frankdicksonite (barium difluoride) | PET-OMAD-S (machine-learned potential) | Hill shear modulus: 22.16 GPa | E_Hill: 59.55 GPa | C11: 91.56 GPa | C12: 49.36 GPa | C44: 22.90 GPa | Poisson's ratio (Voigt–Reuss–Hill average): 0.344 [measured: shear modulus 25.1 GPa (fluorite), Young's modulus 65 GPa, C11 89.5 GPa (cubic, single crystal, 298 K, adiabatic), C12 41 GPa (293 K), C44 25.68 GPa (single crystal, 298 K), Poisson's ratio 0.31 (cubic, polycrystal, 293 K)]
GaB2P3 in I-4m2 | MS2 | electron band mass: 0.33 m_0